{"formula": "Ba2SH2", "sg": "No. 164", "xc": "WC", "bulk modulus B_0 [GPa]": 40}
{"formula": "Ag2CuSnSe4", "sg": "No. 82", "xc": "MACE-MPA-0 (machine-learned potential)", "lowest optical phonon frequency at Γ (imaginary shown as negative) [1/cm]": 34.61}
{"formula": "HfPt2Ni", "sg": "No. 123", "xc": "PBEsol", "mean density of states in a window of roughly ±0.4 eV centred on E_F [states/eV per atom]": 0.270}
{"formula": "PdPtGe", "sg": "P3m1", "case": "(11-20) surface, 6.1 Å film", "xc": "HSE06", "theoretical band gap [eV]": 0.00}